| Crystal | Space group | Case | Method | Remark | Result |
|---|---|---|---|---|---|
| LaPbBi2 | P4/mmm | - | r²SCAN | - | isotropic shear modulus μ (Hill approximation) 13.79 GPa; Young's modulus (Voigt–Reuss–Hill average) 38.04 GPa; stiffness matrix element C11 60.67 GPa; stiffness matrix element C12 42.83 GPa; stiffness matrix element C13 50.56 GPa; stiffness matrix element C33 70.53 GPa |
| Cd1 Hg1 Te4 Zn2 | Pm | -2.4% equibiaxial strain in (001) | Stillinger-Weber (force field) | - | mean atomic volume 30.1 A^3/atom |
| F1 H1 Mg1 | I4_1md | - | LDA | doubtful: it includes the strain energy of another functional's geometry | enthalpy of formation -2.01 eV atom⁻¹ |
| Hg1 Mg1 Se4 Zn2 | I-4 | - | PET-MAD-S 1.6+D3(BJ) (machine-learned potential) | - | mean atomic volume 24.8 A^3/atom |